First-principles data

| compound | space group | case | functional | remark | result | measured |
|---|---|---|---|---|---|---|
| Mg2AsBr | No. 160 | pressure: 4 GPa | PET-OMat-S (machine-learned potential) | without LO-TO splitting | highest Γ-point phonon frequency 345 cm^-1 | - |
| TiO2 | P3221 | +1.5% biaxial strain in the (0001) plane, other dimensions held | DFT-LDA | - | directional harmonic mean hole mass ⟨1/m_h*⟩⁻¹ 2.027 m_0 | unstrained TiO2 (anatase, I41/amd): hole mass 0.8 m_e |
| Pb3Sn | No. 156 | pressure: 0.5 GPa | DFT-LDA | - | average electron speed at the Fermi level 4.401 10⁵ m/s | - |
| AlSn | C2/m | - | r2SCAN meta-GGA | doubtful: it includes the strain energy of another functional's geometry | E_f 0.23 eV/atom | - |
| In2YSc3N6 | No. 12 | - | DFT (PBE) | - | effective mass of electrons 0.31 m_0 | - |
| perovskite RbMnF3 | Pm-3m | +1.6% biaxial strain in the (001) plane | CHGNet 0.3.0+D3(BJ) (machine-learned potential) | - | volume 15.9 Å³/atom | - |
| AuO2 | Fd-3m | on the lattice of CuO2 | DFT (PBE) | doubtful | average DOS within approximately ±0.4 eV of the Fermi level 0.999 states/eV per atom | - |
| Hf6BSnSi | P-6 | - | DFT (PBEsol) | - | D_calc 12.30 g/cm3; mean NN distance 2.653 Å; unit cell dimension a 7.360 Å; cell length c 3.536 Å; mean radius of the first coordination shell around the hafnium site 2.941 Å | - |
| Sn2ZnHgO6 | No. 146 | (0001)-plane biaxial strain: +2.4% | DFT (PBE) | - | strain perpendicular to the (0001) plane -2.069 % | - |
| VLaPb2O6 | No. 25 | - | DFT (PBE) | - | directional harmonic mean hole mass ⟨1/m_h*⟩⁻¹ 0.865 m_0 | - |
| Co13Y3Si2 | No. 191 | - | DFT (PBE) | - | volume 13.8 Å³/atom | - |
| sulvanite Cu3NbS4 | P-43m | - | GW (G0W0 from PBE) | doubtful: the step to a band edge, which was taken from another method's bands, may not hold here | theoretical band gap E_g 2.59 eV | - |
| Ni9Fe2Mn | No. 164 | (0001) biaxial strain, ε_∥ = +1.5%, ε_⊥ = 0 | DFT (PBEsol) | - | total magnetic moment per atom 1.20 Bohr magnetons per atom | - |
| hexagonal diamond Si | P63/mmc | -2.25% biaxial strain in the (0001) plane | MACE-MPA-0 (machine-learned potential) | - | softest optical mode frequency at q = 0 (negative if unstable) 131.1 cm^-1 | - |
| Cd2SSe | No. 156 | - | HSE06 hybrid DFT | - | theoretical band gap E_g 1.77 eV | - |
| Mg2TiSiO6 | R3 | - | MACE-MPA-0 (machine-learned potential) | - | Hill shear modulus 94.07 GPa; VRH Young's modulus 237.7 GPa; C11 348.4 GPa; C12 134.3 GPa; C13 72.86 GPa; C33 275.9 GPa | - |